Calculated properties

V (vanadium metal) (Fd-3m) | TM | theoretical E_g 0.00 eV; vs expt.: V (phase not stated): band gap 0 eV (metallic, no gap)
NbMoSe4, atomically thin sheet | rMS-RPBEl | density of states within about 0.4 eV of the Fermi energy 0.523 states/eV per atom